1. InGaZnO4 (R3m) with Si on 4% of the Ga sites (4.9×10²⁰ cm⁻³), crystal with Ga and Zn in separate layers, periodic array of neutral dopants, at the undoped r2SCAN lattice, no spin-orbit coupling: DFT (r2SCAN) (remark: the same calculation in HSE06 missed its lab check) computed change in the band gap (undoped host with as many electrons in jellium) -0.001 eV, rise of the absorption edge (undoped host with as many electrons in jellium) 0.795 eV, optical effective mass (undoped host with as many electrons in jellium) 0.354 m_e, unscreened plasma energy (undoped host with as many electrons in jellium) 1.38 eV
2. InGaZnO<sub>4</sub>:Hf (R3m) at a doping concentration of 4.9×10²⁰ cm⁻³ (4% of In replaced), Ga/Zn layer-ordered crystal, charge-neutral dopants repeated periodically, cell at the pristine-host r2SCAN lattice, dopant site 3m, spin-orbit omitted: TASK on r2SCAN geometries (remark: the same calculation in HSE06 missed its lab check; another form is close in energy, and other methods may prefer it) computed change in the band gap (undoped host with as many electrons in jellium) -0.011 eV, rise of the absorption edge (undoped host with as many electrons in jellium) 0.714 eV, optical effective mass (undoped host with as many electrons in jellium) 0.367 m_e, unscreened plasma energy (undoped host with as many electrons in jellium) 1.36 eV
3. Zn<sub>2</sub>SnO<sub>4</sub> (P<sub>4122</sub>) with 6.25% of the Zn sites occupied by Ti (1.5×10²¹ cm⁻³), charge-neutral periodic doping, site bonded to 6 oxygen atoms, cell fixed to the undoped r2SCAN lattice, dopant site symmetry 2, no spin-orbit interaction: TASK on r2SCAN geometries (remark: the same calculation in HSE06 missed its lab check) computed change in the band gap (undoped host with as many electrons in jellium) -0.055 eV, rise of the absorption edge (undoped host with as many electrons in jellium) 1.244 eV, optical effective mass (undoped host with as many electrons in jellium) 0.481 m_e, unscreened plasma energy (undoped host with as many electrons in jellium) 2.10 eV
4. AlSb (F-43m) with Si on 1.56% of the Sb sites (2.7×10²⁰ cm⁻³), periodic array of neutral dopants, at the undoped r2SCAN+rVV10 lattice, no spin-orbit coupling: LAK on r2SCAN geometries (remark: the same calculation in HSE06 missed its lab check) computed change in the band gap (undoped host with as many holes in jellium) 0.007 eV, optical effective mass (undoped host with as many holes in jellium) 0.406 m_e, unscreened plasma energy (undoped host with as many holes in jellium) 0.953 eV
5. In-doped Si<sub>3</sub>Ge (P-4m2, 3.12% of Ge sites substituted, 3.8×10²⁰ cm⁻³), ordered alloy, neutral dopants in a periodic supercell, undoped r2SCAN lattice parameters, without SOC: TASK on r2SCAN geometries (remark: the same calculation in HSE06 missed its lab check) computed change in the band gap (undoped host with as many holes in jellium) 0.008 eV, optical effective mass (undoped host with as many holes in jellium) 0.295 m_e, unscreened plasma energy (undoped host with as many holes in jellium) 1.33 eV
6. P-doped γ-InSe (space group R3m), 3.12% P on the Se sublattice, 5.3×10²⁰ cm⁻³, layered bulk, q = 0 dopants in a periodic supercell, site adjacent to 3 In on the −z side of its layer, cell fixed at the host r2SCAN+rVV10 lattice, dopant site 3m, spin-orbit coupling not included: HSE06 on r2SCAN+rVV10 geometries (remark: this method missed its lab check; another form is close in energy, and other methods may prefer it) computed change in the band gap (undoped host with as many holes in jellium) -0.032 eV, rise of the absorption edge (undoped host with as many holes in jellium) 0.604 eV, optical effective mass (undoped host with as many holes in jellium) 0.517 m_e, unscreened plasma energy (undoped host with as many holes in jellium) 1.19 eV
7. Br-doped In<sub>2</sub>O<sub>3</sub> (Ia-3, 9.5×10²⁰ cm⁻³, 2.08% of O sites substituted), periodic neutral impurities, r2SCAN lattice of the undoped host, spin-orbit coupling neglected: DFT (r2SCAN) (remark: the same calculation in HSE06 missed its lab check) computed change in the band gap (undoped host with as many electrons in jellium) -0.020 eV, rise of the absorption edge (undoped host with as many electrons in jellium) 1.206 eV, optical effective mass (undoped host with as many electrons in jellium) 0.388 m_e, unscreened plasma energy (undoped host with as many electrons in jellium) 1.84 eV
8. HfS<sub>2</sub>:Br (space group P-3m1) with Br substituting 2.08% of S, [Br_S] = 6.2×10²⁰ cm⁻³, layered bulk, periodic dopants (q = 0), undoped r2SCAN+rVV10 cell, w/o SOC: TASK on r2SCAN+rVV10 geometries (remark: the same calculation in HSE06 missed its lab check) computed change in the band gap (undoped host with as many electrons in jellium) 0.003 eV, optical effective mass (undoped host with as many electrons in jellium) 0.704 m_e, unscreened plasma energy (undoped host with as many electrons in jellium) 1.10 eV
9. MoTe<sub>2</sub> (2H polytype, P63/mmc) containing 2.6×10²⁰ I atoms per cm³ on 1% of its Te lattice sites, layered bulk, periodic dopants (q = 0), undoped r2SCAN+rVV10 cell, w/o SOC: LAK on r2SCAN+rVV10 geometries (remark: the same calculation in HSE06 missed its lab check) computed change in the band gap (undoped host with as many electrons in jellium) 0.001 eV
10. Si3Ge (P-4m2) with Tl on 12.5% of the Ge sites (1.5×10²¹ cm⁻³), ordered alloy, periodic array of neutral dopants, at the undoped r2SCAN lattice, no spin-orbit coupling: LAK on r2SCAN geometries (remark: the same calculation in HSE06 missed its lab check) computed change in the band gap (undoped host with as many holes in jellium) 0.030 eV, optical effective mass (undoped host with as many holes in jellium) 0.391 m_e, unscreened plasma energy (undoped host with as many holes in jellium) 2.31 eV
11. BAs (F-43m) with Si on 3.12% of the B sites (1.1×10²¹ cm⁻³), periodic array of neutral dopants, at the undoped r2SCAN lattice, no spin-orbit coupling: TASK on r2SCAN geometries (remark: the same calculation in HSE06 missed its lab check) computed change in the band gap (undoped host with as many electrons in jellium) -0.020 eV, optical effective mass (undoped host with as many electrons in jellium) 0.347 m_e, unscreened plasma energy (undoped host with as many electrons in jellium) 2.13 eV
12. cubic BN (F-43m) with Ge at 6.25% of the B positions and a dopant density of 5.3 × 10²¹ /cm³, periodic neutral impurities, r2SCAN lattice of the undoped host, spin-orbit coupling neglected: LAK on r2SCAN geometries (remark: the same calculation in HSE06 missed its lab check) computed change in the band gap (undoped host with as many electrons in jellium) -0.099 eV, optical effective mass (undoped host with as many electrons in jellium) 0.482 m_e, unscreened plasma energy (undoped host with as many electrons in jellium) 3.90 eV
13. InGaZnO<sub>4</sub>:Sn (R3m) at a doping concentration of 4.9×10²⁰ cm⁻³ (4% of Zn replaced), crystal with separate Ga and Zn layers, neutral dopants in a periodic supercell, undoped r2SCAN lattice parameters, without SOC: LAK on r2SCAN geometries (remark: the same calculation in HSE06 missed its lab check) computed change in the band gap (undoped host with as many electrons in jellium) 0.012 eV, rise of the absorption edge (undoped host with as many electrons in jellium) 1.133 eV, optical effective mass (undoped host with as many electrons in jellium) 0.415 m_e, unscreened plasma energy (undoped host with as many electrons in jellium) 1.81 eV
14. InGaZnO<sub>4</sub>:Ta (R3m) at a doping concentration of 7.7×10²⁰ cm⁻³ (6.25% of Zn replaced), layered Ga/Zn ordering, periodically repeated neutral impurities of C<sub>s</sub> symmetry, r2SCAN lattice of the pure host crystal, spin-orbit coupling not included: LAK on r2SCAN geometries (remark: the same calculation in HSE06 missed its lab check) computed change in the band gap (undoped host with as many electrons in jellium) 0.030 eV, rise of the absorption edge (undoped host with as many electrons in jellium) 1.748 eV, optical effective mass (undoped host with as many electrons in jellium) 0.597 m_e, unscreened plasma energy (undoped host with as many electrons in jellium) 2.31 eV
15. anatase TiO<sub>2</sub> (I41/amd) with a 3.12% F fraction on the O sublattice (1.8×10²¹ cm⁻³), periodic neutral impurities, r2SCAN lattice of the undoped host, spin-orbit coupling neglected: TASK on r2SCAN geometries (remark: the same calculation in HSE06 missed its lab check) computed change in the band gap (undoped host with as many electrons in jellium) 0.104 eV, optical effective mass (undoped host with as many electrons in jellium) 1.13 m_e, unscreened plasma energy (undoped host with as many electrons in jellium) 1.50 eV
16. InGaZnO4 (R3m) with P on 11.1% of the Zn sites (1.4×10²¹ cm⁻³), crystal with Ga and Zn in separate layers, periodic array of neutral dopants, at the undoped r2SCAN lattice, site symmetry m, no spin-orbit coupling: HSE06 on r2SCAN geometries (remark: this method missed its lab check; the host is distorted throughout the cell; another form is close in energy, and other methods may prefer it) computed change in the band gap (undoped host with as many electrons in jellium) -0.130 eV, rise of the absorption edge (undoped host with as many electrons in jellium) 1.257 eV, optical effective mass (undoped host with as many electrons in jellium) 0.443 m_e, unscreened plasma energy (undoped host with as many electrons in jellium) 2.06 eV
17. Zn2SnO4 (P4122) with Al on 6.25% of the Zn sites (1.5×10²¹ cm⁻³), periodic array of neutral dopants, site beside 6 O, at the undoped r2SCAN lattice, site symmetry 2, no spin-orbit coupling: DFT (r2SCAN) (remark: the same calculation in HSE06 missed its lab check) computed change in the band gap (undoped host with as many electrons in jellium) -0.021 eV, rise of the absorption edge (undoped host with as many electrons in jellium) 1.362 eV, optical effective mass (undoped host with as many electrons in jellium) 0.469 m_e, unscreened plasma energy (undoped host with as many electrons in jellium) 2.13 eV
18. wurtzite CdSe (P63mc) with I on 6.25% of the Se sites (1.1×10²¹ cm⁻³), periodic array of neutral dopants, at the undoped r2SCAN+rVV10 lattice, no spin-orbit coupling: TASK on r2SCAN geometries (remark: the same calculation in HSE06 missed its lab check) computed change in the band gap (undoped host with as many electrons in jellium) -0.087 eV, rise of the absorption edge (undoped host with as many electrons in jellium) 1.340 eV, optical effective mass (undoped host with as many electrons in jellium) 0.468 m_e, unscreened plasma energy (undoped host with as many electrons in jellium) 1.80 eV
19. GaAlAs2 (P-4m2) with Zn on 12.5% of the Al sites (1.4×10²¹ cm⁻³), ordered alloy, periodic array of neutral dopants, at the undoped r2SCAN lattice, no spin-orbit coupling: TASK on r2SCAN geometries (remark: the same calculation in HSE06 missed its lab check) computed change in the band gap (undoped host with as many holes in jellium) 0.029 eV, optical effective mass (undoped host with as many holes in jellium) 0.507 m_e, unscreened plasma energy (undoped host with as many holes in jellium) 1.93 eV
20. BAs (F-43m) with Si on 1.56% of the As sites (5.7×10²⁰ cm⁻³), periodic array of neutral dopants, at the undoped r2SCAN lattice, no spin-orbit coupling: LAK on r2SCAN geometries (remark: the same calculation in HSE06 missed its lab check) computed change in the band gap (undoped host with as many holes in jellium) 0.009 eV, optical effective mass (undoped host with as many holes in jellium) 0.338 m_e, unscreened plasma energy (undoped host with as many holes in jellium) 1.53 eV
21. 4H-SiC (P63mc) doped with beryllium to 1.3×10²¹ cm⁻³ (2.78% of the silicon sites), neutral dopants periodically arranged on hexagonal sites (4 C neighbors, symmetry 3m), undoped lattice constants from r2SCAN, SOC omitted: TASK on r2SCAN geometries (remark: the same calculation in HSE06 missed its lab check; another form is close in energy, and other methods may prefer it) computed change in the band gap (undoped host with as many holes in jellium) 0.070 eV, optical effective mass (undoped host with as many holes in jellium) 1.08 m_e, unscreened plasma energy (undoped host with as many holes in jellium) 1.85 eV
22. α-phase Ga<sub>2</sub>O<sub>3</sub> (space group R-3c) with 4.17% of the O atoms replaced by F (2.6×10²¹ cm⁻³), periodic neutral impurities, r2SCAN lattice of the undoped host, spin-orbit coupling neglected: HSE06 on r2SCAN geometries (remark: this method missed its lab check) computed change in the band gap (undoped host with as many electrons in jellium) -0.249 eV, optical effective mass (undoped host with as many electrons in jellium) 0.492 m_e, unscreened plasma energy (undoped host with as many electrons in jellium) 2.70 eV
23. WSe<sub>2</sub> (2H polytype, P63/mmc) containing 6.7×10²⁰ Hf atoms per cm³ on 4.17% of its W lattice sites, layered bulk, periodic dopants (q = 0), undoped r2SCAN+rVV10 cell, w/o SOC: LAK on r2SCAN+rVV10 geometries (remark: the same calculation in HSE06 missed its lab check) computed change in the band gap (undoped host with as many holes in jellium) 0.001 eV
24. antimony-doped Zn<sub>2</sub>SnO<sub>4</sub> (P<sub>4122</sub>) with Sb substituting on 3.12% of Zn sites (7.7×10²⁰ cm⁻³), charge-neutral periodic doping, site bonded to 4 oxygen atoms, cell fixed to the undoped r2SCAN lattice, dopant site symmetry 2, no spin-orbit interaction: DFT (r2SCAN) (remark: the same calculation in HSE06 missed its lab check) computed change in the band gap (undoped host with as many electrons in jellium) -0.010 eV, rise of the absorption edge (undoped host with as many electrons in jellium) 0.955 eV, optical effective mass (undoped host with as many electrons in jellium) 0.398 m_e, unscreened plasma energy (undoped host with as many electrons in jellium) 1.63 eV
25. Cd-substituted GaSb (F-43m, 1.56% Cd occupancy on the Ga site, 2.7×10²⁰ cm⁻³), neutral dopants in a periodic supercell, lattice constants fixed at the undoped r2SCAN+rVV10 values, without SOC: DFT (r2SCAN) (remark: the same calculation in HSE06 missed its lab check) computed change in the band gap (undoped host with as many holes in jellium) 0.000 eV, rise of the absorption edge (undoped host with as many holes in jellium) 0.308 eV, optical effective mass (undoped host with as many holes in jellium) 0.305 m_e, unscreened plasma energy (undoped host with as many holes in jellium) 1.12 eV
26. MgZnO<sub>2</sub>:Si (Pmc2₁, No. 26) with Si substituting for 3.12% of the Zn (6.6×10²⁰ cm⁻³), ordered alloy, neutral dopants in a periodic supercell, undoped r2SCAN lattice parameters, without SOC: TASK on r2SCAN geometries (remark: the same calculation in HSE06 missed its lab check) computed change in the band gap (undoped host with as many electrons in jellium) -0.094 eV, rise of the absorption edge (undoped host with as many electrons in jellium) 0.950 eV, optical effective mass (undoped host with as many electrons in jellium) 0.511 m_e, unscreened plasma energy (undoped host with as many electrons in jellium) 1.89 eV
27. In2O3 (Ia-3) with Cl on 1.04% of the O sites (4.8×10²⁰ cm⁻³), periodic array of neutral dopants, at the undoped r2SCAN lattice, no spin-orbit coupling: DFT (r2SCAN) (remark: the same calculation in HSE06 missed its lab check) computed change in the band gap (undoped host with as many electrons in jellium) -0.009 eV, rise of the absorption edge (undoped host with as many electrons in jellium) 0.846 eV, optical effective mass (undoped host with as many electrons in jellium) 0.329 m_e, unscreened plasma energy (undoped host with as many electrons in jellium) 1.41 eV
28. InGaZnO4 (R3m) with B on 6.25% of the Zn sites (7.7×10²⁰ cm⁻³), crystal with Ga and Zn in separate layers, periodic array of neutral dopants, at the undoped r2SCAN lattice, site symmetry m, no spin-orbit coupling: TASK on r2SCAN geometries (remark: the same calculation in HSE06 missed its lab check; another form is close in energy, and other methods may prefer it) computed change in the band gap (undoped host with as many electrons in jellium) -0.023 eV, rise of the absorption edge (undoped host with as many electrons in jellium) 0.906 eV, optical effective mass (undoped host with as many electrons in jellium) 0.399 m_e, unscreened plasma energy (undoped host with as many electrons in jellium) 1.63 eV
29. S-substituted BAs (F-43m, 1.56% S occupancy on the As site, 5.7×10²⁰ cm⁻³), periodic neutral impurities, r2SCAN lattice of the undoped host, spin-orbit coupling neglected: TASK on r2SCAN geometries (remark: the same calculation in HSE06 missed its lab check) computed change in the band gap (undoped host with as many electrons in jellium) -0.010 eV, optical effective mass (undoped host with as many electrons in jellium) 0.312 m_e, unscreened plasma energy (undoped host with as many electrons in jellium) 1.59 eV